Calculated properties

crystal, symmetry, case, method, volume [Å³ per atom]
TiZr2O6, "Immm, No. 71", at 6 GPa, MACE-MPA-0 (machine-learned potential), 10.5
MgZnO2, "P3m1, No. 156", +1.5% biaxial strain in the (11-20) plane, PBEsol+D3, 11.9